Computed values

gaseous RhO⁻, triplet, anion of: rhodium monoxide by r2SCAN-D4//ωB97X-D3(BJ) => Eel(quintet) − Eel(triplet) 0.60 eV
gas-phase dissociation B(CH2tBu)Cl2 → B(CH2tBu)Cl + Cl by ωB97M-V//ωB97X-D3(BJ) (remark: not checked against measurements) => bond dissociation energy at 0 K 5.22 eV
gaseous Rh(EtCp)(CO)2⁻, doublet, anion of: dicarbonyl(ethylcyclopentadienyl)rhodium by ωB97X-D3(BJ) => zero-point energy 4.171 eV
reaction Al(C2H5)3Cl* + Ti(N(CH3)2)2Cl* → Ti(N(CH3)2)2(C2H5)Cl* + Al(C2H5)2Cl* on Al-terminated Al3Ti(110) by harmonic transition-state theory on rev-vdW-DF2 (remark: this method missed its lab check on barriers; only an estimate, as no saddle converged) => log10 of the forward rate constant in s⁻¹ at 200 °C, per site at unit coverages -1.1, log10 of the forward rate constant in s⁻¹ at 300 °C, per site at unit coverages 1.0, log10 of the forward rate constant in s⁻¹ at 400 °C, per site at unit coverages 2.4, base-10 logarithm of the per-site reverse rate constant in s⁻¹ at 300 °C and unit coverages 2.4
intermediate structure in the gas-phase conversion of Rh(CH₂CHCH₂)(CO)₂ and H₂ into RhH₂(CH₂CHCH₂)(CO)₂ by oxidative addition, total spin 0, having both the existing and the new bonds by ωB97M-V//ωB97X-D3(BJ) (remark: not checked against measurements) => relative enthalpy ΔH at 298 K (isolated reactants taken as zero) 39.8 kJ/mol
Sn substituting for one Si atom in the topmost atomic layer of Si-terminated C54 TiSi₂(111), cell edges a₀ < b₀ < c₀ by RPBE on rescaled rev-vdW-DF2 geometries (remark: the same calculation in rev-vdW-DF2 missed its lab check on pure metals; the clean surface is partly reconstructed) => ΔE_sub for host + α-Sn(s) → Sn-substituted host + Si(s) -0.18 eV, ΔE_seg (this site minus the equivalent site at 4.4 Å depth) -1.62 eV
Σ3 (55-1)/(117)[1-10] asymmetric tilt grain boundary in rock-salt TaC by r2SCAN + Landauer transport (remark: this method missed its lab check on pure metals' clean boundaries; a lower structure may exist; may not be converged) => specific resistance 1.74 fΩ m², mean reflection coefficient for electrons arriving from the (551̄) grain 66.0 %, mean reflection coefficient for electrons arriving from the (117) grain 62.5 %, areal Landauer conductance 0.3698 ×10¹⁵ S/m²
gas-phase dissociative ionization e⁻ + SnMe2(OH)2 → SnMe2(OH) + OH⁺ + 2 e⁻ by B2GP-PLYP-D3(BJ)//ωB97X-D3(BJ) (remark: not checked against measurements) => thermochemical onset at 0 K 16.96 eV
Ru(0001) (clean surface), bis(acetylacetonato)dicarbonylruthenium adsorbed on a full inhibitor layer of (dimethylamino)trimethylsilane (bound by SiMe3(NMe2) → SiC5H14N* + ½ H2; 1.9 per nm²), less one molecule per cell,, surface cell area 1.57 nm² by rev-vdW-DF2//r2SCAN+rVV10 (remark: not checked against measurements) => molecular E_ads, negative for exothermic adsorption -2.10 eV
P21/c ZrO₂ with 6.25% of the cations replaced by Ti, stress-free, Zr₃₀Ti₂O₆₄ SQS supercell, one configuration by r2SCAN+rVV10 => Z*(Ti), mean 5.18 e, Z*(Zr), mean 5.32 e, Z*(O), mean -2.66 e
tetragonal P42/nmc phase of ZrO₂ with Al (6.25% of cation sites) and Gd (6.25% of cation sites), charge-balanced by vacancies on 3.12% of the O sublattice, stress-free, Zr₂₈Al₂Gd₂O₆₂ SQS supercell, one configuration by r2SCAN+rVV10 => cell volume per cation 33.41 Å³
aqueous reaction Si(OH)₂NH(SiH₂NH)₃ (ring cluster model of silicon nitride) + H₃O⁺ with acid hydrolysis of the Si–N bond at Si(OH)₂-NH, 3 extra explicit H2O, [etchant] = 1 M, associative pathway by ωB97M-V/SMD//B3LYP-D4 (remark: this method missed its lab check; in ωB97M-V/SMD it lies below a neighboring minimum, so is no barrier from that side) => Gibbs free energy of the second transition state (H transfer) relative to the separated reactants at 25 °C 38.2 kJ/mol, free energy of the third transition state (Si-N bond breaking) with respect to the isolated reactants at 25 °C 39.9 kJ/mol
gas-phase ligand exchange between MoOCl₄ and SiH₂I₂ to form MoOCl₃I and SiH₂ClI by PBE0-D3(BJ)//ωB97X-D3(BJ) (remark: not checked against measurements) => enthalpy of reaction at 298 K -13.6 kJ/mol
wurtzite GaN alloyed with Y at 8.33% of the cation sites, (0001)-oriented film at +1% epitaxial strain, biaxial, one Ga₄₄Y₄N₄₈ special quasirandom structure, uniform switching through the hexagonal layered (h-BN-type) phase by LDA (remark: the same calculation in r2SCAN+rVV10 missed its lab check; real films switch at far lower fields) => Ec,int from the path's maximum slope, forward direction 37.7 MV/cm, Ec (intrinsic, max. path slope, backward) 37.8 MV/cm
CH₃CCHC(CH₃)O(a) → CH₃CCHC(CH₂)O(a) + H(a) on the Mo(110) facet by r2SCAN+rVV10//rev-vdW-DF2 (remark: the same calculation in rev-vdW-DF2 missed its lab check) => reaction barrier measured from the adsorbed reactant 0.50 eV
an isolated pair of neutral Ru and Ir atoms, lowest electronic state found, head-on collision, by centre-of-mass energy by scalar-relativistic Hartree-Fock (remark: not checked against measurements; lacks spin-orbit coupling, which matters here) => minimum approach distance at an energy of 3 eV 1.965 Å, minimum approach distance at an energy of 10 eV 1.681 Å, minimum approach distance at an energy of 30 eV 1.422 Å, minimum approach distance at an energy of 100 eV 1.179 Å